First-principles data

TiCrRuGa (space group F-43m)
functional: r2SCAN
spontaneous magnetization: 0.62 T
spin polarisation at the Fermi level: -44 %

BaNbF6 (space group C2/m)
functional: r2SCAN
spontaneous magnetization: 0.096 T

Na2FeU2(C2O4)6·4H2O (space group P-1)
functional: r²SCAN+U
spontaneous magnetization: 0.16 T

YAcCr2O8 (space group F222)
functional: r²SCAN+U
spontaneous magnetization: 0.13 T